First-principles data

| formula | space group | case | theory | remark | result |
|---|---|---|---|---|---|
| AlNi | Pm-3m | Y replacing Al (Y_Al) | r²SCAN | - | partial charge on yttrium from Bader analysis 1.43 e; Y magnetic moment 0 μ_B; V_rel 14.9 Å3; shortest Y-Ni interatomic distance 2.62 Å; shortest Y-Al interatomic distance 2.94 Å |
| Y substituting for Cu in amorphous Cu50Zr50 | - | mean over sites | r²SCAN | a learned potential made the glass | Bader partial charge of yttrium 1.10 e; Y Bader volume 16.9 Å3; μ(Y) 0 μ_B; shortest Y–X distance (X = any atom) 2.68 Å |